Computed values

Task: estimate the r2SCAN result for Ca4NiCu (space group C2/c).
Answer: magnitude of the Cu quadrupole coupling constant 9.28 MHz and highest pure quadrupole resonance frequency of copper 4.65 MHz

Q: What does HSE06 give for AuBi2F12 (space group P-1)?
A: The max. abs. magnetic moment per Au atom (within atomic spheres) is 0.61 Bohr magnetons.

Q: What does r2SCAN give for ZrTa2Nb2 (space group R-3m)?
A: The formation enthalpy is 0.10 eV per atom.

Task: estimate the r2SCAN result for AgAsOS (space group P21).
Answer: modulus of rigidity (G) 7.6 GPa, Young's modulus E 20.4 GPa, Poisson's ratio 0.34, ρ_calc 4.63 g/cm^3, bulk modulus 15.5 GPa and universal anisotropy index A^U 8.9

Task: estimate the r2SCAN result for IrTeCl2 (space group C2/m).
Answer: hull distance 28 meV atom⁻¹, crystal binding energy relative to isolated atoms 3.60 eV per atom, ρ_calc 6.87 g/cm^3 and formation energy with SOC -0.601 eV per atom

Task: estimate the HSE06 result for Bi2Ca2Sr2S (space group I4/mmm).
Answer: calculated E_g 1.25 eV

Task: estimate the r2SCAN result for Rh2CaGe2 (space group P4/nmm).
Answer: per-atom electron population of the occupied Rh(4d) states 8.5, mean energy of the filled rhodium 4d states measured from the Fermi level -2.88 eV, per-atom electron population of the occupied Ge(4s) states 1.5, mean energy of the filled germanium 4s states measured from the Fermi level -9.26 eV, per-atom electron population of the occupied Ge(4p) states 2.9 and mean energy of the filled germanium 4p states measured from the Fermi level -3.64 eV

Q: What does r2SCAN give for Np2AsON (space group P3m1)?
A: The magnitude of the Np spin magnetic moment with spin-orbit coupling is 2.52 Bohr magnetons, the magnitude of the As spin magnetic moment with spin-orbit coupling is 0.17 Bohr magnetons, the magnitude of the N spin magnetic moment with spin-orbit coupling is 0.18 Bohr magnetons and the total m_s (with SOC) is 5.71 μB per formula unit.

Q: What does r2SCAN+rVV10 give for AuAgSe4 (space group P2_1/m)?
A: The mean Ag Bader volume is 20.3 Å3, the mean Au Bader volume is 22.0 Å3 and the mean Se Bader volume is 24.4 Å3.

Task: estimate the r2SCAN result for Pd2ZrLa (space group P4/mmm).
Answer: per-atom electron population of the occupied La(5d) states 2.2, mean energy of the filled lanthanum 5d states measured from the Fermi level -1.77 eV, per-atom electron population of the occupied La(4f) states 0.2, mean energy of the filled lanthanum 4f states measured from the Fermi level -1.62 eV, per-atom electron population of the occupied Zr(4d) states 2.9 and mean energy of the filled zirconium 4d states measured from the Fermi level -2.68 eV

Task: estimate the r2SCAN result for Pd2AsTe (space group P-6m2).
Answer: color coordinate L* 87, redness (a*) -2, b* 5 and C* 6

Task: estimate the HSE06 result for CoScLiSb (space group F-43m).
Answer: calculated minimum direct band gap 1.63 eV, calculated band gap in the presence of spin-orbit coupling 1.31 eV and calculated minimum direct band gap with spin-orbit coupling 1.59 eV

Task: estimate the r2SCAN result for MnAs2 (space group Pnnm).
Answer: density of states at the Fermi level 0.31 per eV per atom

Task: estimate the r2SCAN result for Sr3Pd2Zn9 (space group Immm).
Answer: volume-normalized absorption cross section of a small nanosphere in water (400–700 nm) 26 μm²/μm³ and volume-normalized absorption cross section of a small nanosphere in water (700–1350 nm) 4.0 μm²/μm³

Task: estimate the r2SCAN result for Sn4BiLa3O14 (space group R-3m).
Answer: energy separation ΔE to the next valence band 0.00 eV

Q: What does GW (G0W0@r2SCAN) give for ordered BaZr0.75Ti0.25O3 (space group P4/mmm)?
A: The quasi-particle pole strength at the valence band top is 0.73, the QP weight at the CBM is 0.74 and the calculated band gap in the presence of spin-orbit coupling is 3.56 eV.

Task: estimate the r2SCAN shifted to the HSE06 gap result for PuKRb2F6 (space group P2_1/c).
Answer: long-wavelength limit of the optical refractive index n_∞ 1.44, optical permittivity ε_opt 2.07, refractive index at 589 nm 1.45, long-wavelength birefringence 0.011, refractive-index anisotropy at 589 nm 0.012 and Abbe value 75

Q: What does r2SCAN give for PdIr3Sr2Si4 (space group P-4m2)?
A: The Fermi-level DOS projected onto Sr 4d orbitals (per eV per Sr atom) is 0.52, the Fermi-level DOS projected onto Ir 5d orbitals (per eV per Ir atom) is 0.62, the Fermi-level DOS projected onto Pd 4d orbitals (per eV per Pd atom) is 0.39 and the Fermi-level DOS projected onto Si 3p orbitals (per eV per Si atom) is 0.48.

Q: What does r2SCAN+rVV10 give for CuC4N2H4Cl2 (space group C2/m)?
A: The CB effective mass m_e* at 18° from the a* direction is 5.5 m₀, the electron m* (∥ b) is 6.5 m₀ and the effective mass of electrons at an angle of 18° to the crystallographic c axis is 23 m₀.

Q: What does r2SCAN+U give for Ni3Se4O10Cl2 (space group C2/m)?
A: The mean Bader charge on nickel atoms is 1.35 e, the mean Bader charge on selenium atoms is 2.10 e, the mean Bader charge on chlorine atoms is -0.62 e and the mean Bader charge on oxygen atoms is -1.12 e.

Q: What does r2SCAN+rVV10 shifted to the HSE06 gap give for CsKPuCl6 (space group P-31c)?
A: The long-wavelength limit of the optical refractive index n_∞ is 1.62, the optical permittivity ε_opt is 2.62, the refractive index at 589 nm is 1.65, the long-wavelength birefringence is 0.036, the refractive-index anisotropy at 589 nm is 0.043 and the Abbe value is 28.

Q: What does r2SCAN give for Ba2Ag3InSn4 (space group P-4m2)?
A: The electric field gradient (EFG) V_zz at barium nuclei is 3.91 ×10²¹ V/m², the asymmetry parameter η of the Ba EFG tensor is 0.80, the magnitude of the Ba quadrupole coupling constant is 22.3 MHz, the highest pure quadrupole resonance frequency of barium is 12.3 MHz, the electric field gradient (EFG) V_zz at indium nuclei is -6.35 ×10²¹ V/m² and the asymmetry parameter η of the In EFG tensor is 0.00.

Q: What does r2SCAN give for CuAsSe (space group Pbcn)?
A: The band-gap shift per unit pressure is 39.9 meV/GPa, the calculated volumetric deformation potential of the energy gap is -2.71 eV, the calculated dE_g^dir/d ln V is -2.71 eV and the bulk modulus is 67.9 GPa.

Q: What does r2SCAN+rVV10 give for Sn2P2S6 (space group R-3)?
A: The mean Sn Bader volume is 23.9 Å3, the mean P Bader volume is 11.2 Å3 and the mean S Bader volume is 28.4 Å3.